Computed values

Sc$_{3}$C (space group R-3m, #166), (11-20) surface, 6.5 Å film by r²SCAN => γ$_{surf}$ 1.53 J m⁻²
HfTi$_{2}$Cr$_{2}$N$_{5}$ (space group R3m, #160) by HSE => highest spin moment of any atom 2.511 μ_B
NiAs-type PtSn (space group P63/mmc) by vdW-DF-cx => density of states N(E) averaged over approximately E$_{F}$ ± 0.4 eV 0.368 states/eV per atom
HgZn$_{2}$Te$_{3}$ (space group Pm, #6), point defect Te$_{\mathrm{i}}^{×}$, 24-atom cell, from the pure elements by r²SCAN => defect formation enthalpy ΔH$_{f}$ 2.44 eV
MnIr$_{4}$Ga$_{3}$ (space group I4/mmm, #139) by LDA => density of states N(E) averaged over approximately E$_{F}$ ± 0.4 eV 0.351 states/eV per atom, spin polarization near the Fermi level 51.64 %, highest spin moment of any atom 3.610 μ_B
BaZnGe (space group Cmcm) by EV93 => density of states N(E) averaged over approximately E$_{F}$ ± 0.4 eV 0.316 states/eV per atom
TiWPt2Al4 (space group Pmm2), Pb substituting for Al (site 2 of 4), 1 in 16 by r2SCAN+SOC (remark: doubtful: it includes the strain energy of another functional's geometry) => substitution energy 2.72 eV
LaGaSe$_{2}$ (space group Pm, #6), point defect Te$_{\mathrm{Se}}$ (next to 1 Ga), 4.17% Te by M08-HX (remark: doubtful: differences from other cells or methods may come from unequal k-meshes, smearings or other settings) => calculated max. energy gap near E$_{F}$ 3.117 eV, calculated energy gap between occupied and unoccupied states 3.117 eV
ScZrIn (space group P63/mmc), (10-10) surface, 8.6 Å film by vdW-DF2 (remark: doubtful: the cells may differ in a second way, such as a distortion that only some of them made, so their differences needn't come from the stated change) => density of states N(E) averaged over approximately E$_{F}$ ± 0.2 eV 1.271 states/eV per atom
Mg$_{6}$SSe$_{5}$ (space group C2/m, #12), (010) surface, 17.2 Å film by MACE-MPA-0 (machine-learned potential) => γ$_{surf}$ 0.55 J m⁻²
ordered Ge$_{0.75}$Si$_{0.25}$ (space group P3, #143), point defect V$_{\mathrm{Si}}^{×}$ (site 2 of 3), 72-atom cell by r²SCAN => mean radial shift ⟨Δr⟩ of the defect's first neighbours (negative if inward) -0.243 Å, largest displacement of a host atom 0.287 Å
Zr$_{3}$TiMoC$_{5}$ (space group Cm, #8), point defect B$_{\mathrm{i}}^{×}$, 30-atom cell, from the pure elements by PET-OMAD-S (machine-learned potential) => defect formation enthalpy ΔH$_{f}$ 0.58 eV
ordered MgTe$_{0.75}$S$_{0.25}$ (space group Cm, #8) by GGA-PBEsol => E$_{form}$ -0.94 eV atom⁻¹
MnFe$_{2}$Pt$_{8}$ (space group C2/m, #12), (100) surface, 13.3 Å film by r²SCAN => WF 4.54 eV
ZrAgAl, slab cut parallel to the (100) plane, about 11 Å thick, with Pd for the outermost Ag by r²SCAN => density of states N(E) averaged over approximately E$_{F}$ ± 0.2 eV 0.656 states/eV per atom
Y4NbN5 (space group I4), (110) surface, 10.6 Å film by HSE => WF 2.18 eV